First-principles data

crystal & space group & case & theory & remark & result & experimental value \\
\hline
ordered In$_{0.5}$Ga$_{0.5}$AlO$_3$ & #146 & Pb dopant on an In site (PbIn), site fraction 1/4 & DFT-PBE & - & net spin moment of the cell 0.926 μB; largest spin moment on one atom 0.228 μB & - \\
Br$_6$CsRbSn & #216 & - & DFT-PBEsol & - & volume 34.2 Å³/atom & - \\
rock salt lithium chloride & #225 & (001) facet, d$_{slab}$ = 15.4 Å & PBE+D3 & - & surface energy 0.37 J/m2 & - \\
ordered Ta$_{0.75}$Nb$_{0.25}$C & #47 & neutral Nb-on-Ta antisite defect (NbTa) (site 1 of 2), simulation box of 32 atoms & optB88-vdW & - & density of states within about 0.4 eV of the Fermi level 0.323 states/eV per atom & - \\
zinc blende cadmium oxide & - & Ga dopant on a Cd site (GaCd), site fraction 1/16 & DFT-r2SCAN & - & calculated gap between filled and empty levels 0.000 eV & - \\
GeBiSbTe4 & - & neutral V_{Ge} center in a sheet, calculated in a cell of 28 atoms & DFT-PBEsol & - & height between the outermost atoms 10.90 Å; mean outward shift of the defect site's first shell of neighbours -0.250 Å; largest shift of a host atom 0.264 Å & - \\
ordered Ga$_{0.5}$Sc$_{0.25}$In$_{0.25}$N & #47 & - & RPBE & - & density of states within about 0.4 eV of the Fermi level 0.059 states/eV per atom & - \\
hafnium germanate & #7 & - & DFT-PBE & - & elastic Debye temperature 498.9 K & - \\
LaIrSi3 & I4mm & (100) surface, 4.3 Å film & RPBE & - & calculated band gap 0.00 eV & bulk LaIrSi3 (I4mm): band gap = 0 eV (a metal, no gap) \\
ordered Cd$_{0.5}$Hg$_{0.5}$Te$_{0.375}$S$_{0.125}$Se$_{0.5}$ & #160 & - & PET-OMAD-S (machine-learned potential) & - & elastic constant C44 10.67 GPa; highest zone-centre vibration of the computed cell 246.3 cm⁻¹; energy of mixing from CdHgSSe and CdHgTeSe in the R3m structure 5.902 meV/atom & - \\
CoCu$_5$ & #10 & - & DFT-PBEsol & - & formation energy 0.08 eV/atom & - \\
SnGe7 & Pmm2 & Ga substituting for Sn, 1 in 4 & DFT-PBEsol & - & density of states within about 0.4 eV of the Fermi level 0.115 states/eV per atom & - \\
alpha-cristobalite SiO2 & P41212 & neutral H interstitial, 24-atom cell & HSE06@PBE & - & calculated widest gap near the Fermi level 5.028 eV; calculated gap between filled and empty levels 5.028 eV; net spin moment of the cell 1 μB; largest spin moment on one atom 0.262 μB & undoped SiO2 (amorphous, fused silica): band gap = 9.0 eV (298 K) \\
Bi$_3$SbSeTe$_5$ & #8 & 2D form, 2 ML & optB88-vdW & - & mean electron effective mass 0.10 m_e & - \\
SnO & Pmn21 & sheet, 2 layers & PBE+D3(BJ) & - & cleavage energy 0.41 J/m2 & - \\
ordered W$_{0.8}$Mo$_{0.2}$SSe & #8 & neutral Se-on-S antisite defect (SeS) (site 4 of 5), 30-atom supercell, elemental reference states & PBE+D3(BJ) & - & formation energy 0.58 eV & - \\
tungsten ditelluride & - & Re dopant on a W site (ReW) in a sheet, site fraction 1/12 & DFT (LDA) & - & work function 3.83 eV & - \\
2H-silicon carbide & #186 & neutral Li interstitial defect ($\mathrm{Li_{i}}$), 36-atom supercell, Si-rich conditions & DFT-r2SCAN & doubtful: it includes the strain energy of another functional's geometry & formation energy 3.33 eV & - \\
Bi$_3$SbTe$_6$ & #6 & 2D form, layer count 1 & HSE06@PBE & - & ionization energy 5.46 eV & - \\
ordered CuMnAs$_{0.5}$Sb$_{0.5}$ & #99 & neutral As monovacancy (VAs), simulation box of 24 atoms & DFT-PBEsol & doubtful: the result may have an error that comes from the set-up or the analysis & net spin moment of the cell 0.330 μB & - \\
PbSnSe3 & - & sheet & SCAN & doubtful & work function 5.98 eV & - \\
ordered GeS$_{0.5}$Se$_{0.5}$ & #11 & - & rVV10 & - & lowest optical phonon at the zone centre (negative if imaginary) 32.82 cm⁻¹ & - \\
2H-gallium antimonide & - & (10-10) facet, d$_{slab}$ = 3.7 Å & WC & doubtful: it includes the strain energy of another functional's geometry & surface energy 0.43 J/m2 & - \\
ZrTi5N6 & C2/m & - & PET-MAD-S 1.6 (machine-learned potential) & - & volume 10.0 Å³/atom & - \\